Calculated properties

Al₂SeS (P3m1) by LDA => computed energy gap 1.16 eV